Calculated properties

B1 Cu2 In1 Se2 Te2 [P1] by HSEsol -> average electron effective mass 0.14 mₑ